Simulation summary

formula  case  theory  remark  result
gas-phase reaction cyclo[C(CH3)CH2CH2CH2CH] → cyclo[C(CH3)CH2CH2CHCH] + H  -  ωB97M-V//PBE0-D3(BJ)  not checked against measurements  heat of reaction, ΔH, at 298 K 349.4 kJ mol⁻¹
gas-phase reaction Al(iPr-amd)I2 → Al(iPr-amd)I + I  iPr-amd: N,N'-diisopropylacetamidinate  ωB97M(2)//PBE0-D3(BJ)  not checked against measurements  heat of reaction, ΔH, at 298 K 368.9 kJ mol⁻¹
gas-phase ligand exchange between Al(CH₃)₂Cl and SiH₂Cl₂ to form AlH(CH₃)Cl and SiHCl₂CH₃  -  ωB97M-V//ωB97X-D3(BJ)  not checked against measurements  reaction enthalpy ΔH_r (298 K) -11.4 kJ mol⁻¹; reaction free energy ΔG at 100 °C and 1 bar -11.9 kJ mol⁻¹; reaction free energy ΔG at 200 °C and 1 bar -12.5 kJ mol⁻¹; reaction free energy ΔG at 300 °C and 1 bar -13.2 kJ mol⁻¹; reaction free energy ΔG at 400 °C and 1 bar -14.0 kJ mol⁻¹
gas-phase oxidative addition Ir(acac)(cod) + HI → IrH(acac)(cod)I  acac: acetylacetonate, cod: 1,5-cyclooctadiene  PW6B95-D3(BJ)//ωB97X-D3(BJ)  the same calculation in ωB97M-V missed its lab check on transition metals' reaction enthalpies  reaction enthalpy ΔH_r (298 K) -82.5 kJ mol⁻¹
gas-phase reaction Al(CH2CHCH2)(C2H5)2 → Al(CH2CHCH2)(C2H5) + C2H5  -  r²SCAN+rVV10//PBE0-D3(BJ)  not checked against measurements  heat of reaction, ΔH, at 298 K 272.6 kJ mol⁻¹
In(CH₃)₃ + Si₂H₆ → In(SiH₃)(CH₃)₂ + SiH₃CH₃ (silylation, gas phase)  -  PW6B95-D3(BJ)//ωB97X-D3(BJ)  not checked against measurements  reaction enthalpy ΔH_r (298 K) -46.3 kJ mol⁻¹
gas-phase ligand exchange between MoF₆ and AlH₃ to form MoHF₅ and AlH₂F  -  r²SCAN-D4//ωB97X-D3(BJ)  not checked against measurements  reaction enthalpy ΔH_r (298 K) -49.3 kJ mol⁻¹
gas-phase reaction VBr4 + NH3 → VBr3(NH2) + HBr  -  r²SCAN-D4//PBE0-D3(BJ)  not checked against measurements  ΔrH(298 K) 41.7 kJ mol⁻¹
gas-phase proton-transfer reaction ScCl₃ + HCOOH → Sc(HCOO)Cl₂ + HCl  -  r²SCAN-D4//ωB97X-D3(BJ)  the same calculation in ωB97M-V missed its lab check on transition metals' reaction enthalpies  reaction enthalpy ΔH_r (298 K) -57.6 kJ mol⁻¹
gas-phase abstraction Cu(iPr-amd) + Cl → Cu(CH3CH(CH2)NC(CH3)NCH(CH3)CH3) + HCl  iPr-amd: N,N'-diisopropylacetamidinate  PW6B95-D3(BJ)//ωB97X-D3(BJ)  the same calculation in ωB97M-V missed its lab check on transition metals' reaction enthalpies  reaction enthalpy ΔH_r (298 K) -43.9 kJ mol⁻¹
the gas-phase silylation Ir(CH2CHCH2)(CO)3 + Si2H6 → Ir(SiH3)(CO)3 + SiH3CH2CHCH2  -  PBE0-D3(BJ)//ωB97X-D3(BJ)  not checked against measurements  reaction enthalpy ΔH_r (298 K) -16.9 kJ mol⁻¹
gas-phase reaction PH2Cl → PH + HCl  -  ωB97M-V//PBE0-D3(BJ)  not checked against measurements  ΔrH(298 K) 227.6 kJ mol⁻¹; ΔG_rxn at 298 K and 1 bar 190 kJ mol⁻¹; ΔG_rxn at 500 K and 1 bar 164 kJ mol⁻¹; ΔG_rxn at 700 K and 1 bar 137 kJ mol⁻¹
gas-phase reaction CH2CHC(O)CHCHCCH → CHCCHCHCO + CH2CH  -  CCSD(T)//PBE0-D3(BJ)  not checked against measurements  heat of reaction, ΔH, at 298 K 372.0 kJ mol⁻¹
gas-phase reaction MoH2Cp2 + SiH3OSiOSiH3 → MoH(SiH(OSiH3)2)Cp2  second reactant: a molecular model of a twofold Si, which is a silylene; surface modeled: silica  ωB97M-V//ωB97X-D3(BJ)  not checked against measurements  reaction enthalpy ΔH_r (298 K) -187.9 kJ mol⁻¹; reaction free energy ΔG at 100 °C and 1 bar -113.7 kJ mol⁻¹; reaction free energy ΔG at 200 °C and 1 bar -93.4 kJ mol⁻¹; reaction free energy ΔG at 300 °C and 1 bar -73.2 kJ mol⁻¹; reaction free energy ΔG at 400 °C and 1 bar -53.2 kJ mol⁻¹
gas-phase reaction cyclo[C(CH3)CH2CH2CH2CH] → cyclo[C(CH3)CHCH2CH2CH] + H  -  r²SCAN+rVV10//PBE0-D3(BJ)  not checked against measurements  heat of reaction, ΔH, at 298 K 328.0 kJ mol⁻¹
the gas-phase reaction TaCp(CO)4 → TaCp(CO)3 + CO  -  RPBE//PBE0-D3(BJ)  not checked against measurements; a ground state's spin is unsure  heat of reaction, ΔH, at 298 K 192.2 kJ mol⁻¹